First-principles data

Crystal & System & Functional & Remark & Transition level above valence band of InAs (+2/0) [eV] \\
\hline
near-interface As_In in a HfO$_{2}$/InAs(001) stack with an In-terminated InAs surface & 3.5 Å into the InAs from interface 2, the lower cation-terminated (001) face of InAs against HfO2, at a site bonded to 4 As & TASK & one site in one model; the same calculation in HSE06 missed its lab check & 0.35 \\